[LAK on r²SCAN geometries] Ga2O3 with an amorphous structure, Ga atom (bonded to 5 O at 1.81 to 2.14 Å), quenched structure 8, no defects (remark: such values missed their lab check; a learned potential made the glass): quadrupole coupling C_Q of ⁷¹Ga = 22.1 MHz
[LAK on r²SCAN geometries] amorphous gallium zinc oxide with an atomic Ga:Zn ratio of 2:1, Ga atom (bonded to 5 O; 2.39 Å from the defect) at interstitial H (charge -1; as a hydroxyl; nearest metals Ga at 2.4 Å, Ga at 2.4 Å, Ga at 2.7 Å, Zn at 2.8 Å and Ga at 3.1 Å) (remark: such values missed their lab check; a learned potential made the glass; metals trap two of the electrons; includes a lasting rearrangement of the glass): quadrupole coupling C_Q of ⁷¹Ga = -20.1 MHz